compound & case & method & remark & d$_{min}$(N_ads-Ga_surf) [Å] & shortest N-H···O hydrogen bond length, from adsorbate H to acceptor O [Å] & largest Δd(C-N) on adsorption [Å] & largest Δd(N-H) on adsorption [Å] & largest Δd(C-H) on adsorption [Å] \\
\hline
HNMe2 adsorbed on bare β-Ga2O3(010) & adsorbed without dissociation, 0.73/nm² & r2SCAN+rVV10 & the surface is metastable, as it has a lower form & 2.01 & 2.09 & 0.027 & 0.017 & -0.012 \\